r²SCAN predicts that BCu5Pd4 [C2/m] has an elastic constant (C46) of 2.1 GPa. r²SCAN+rVV10 gives AuPaTe3Tl [P21/m] a mean electron effective mass of 6.60 electron masses. r²SCAN predicts that Mn2Pt8Ta [C2/m] has a states at the Fermi level per eV per atom of its element (Ta 5d) of 0.75, a states at the Fermi level per eV per atom of its element (Mn 3d) of 0.31 and a states at the Fermi level per eV per atom of its element (Pt 5d) of 0.64. r²SCAN+rVV10 gives RbNiPaTe3 [P21/m] a volume of 32.9 Å³ per atom.